Calculated properties

B2Co6Fe9 [I4_1/amd, tetragonal]
functional: r2SCAN
misfit strain ε on the GaAs(001) substrate (optimal simple match with symmetry preserved): 0.9 %

ordered ZnTe0.125Se0.25S0.625 [P-42m, tetragonal]
functional: r2SCAN
misfit strain ε on the GaAs(001) substrate (optimal simple match with symmetry preserved): 2.0 %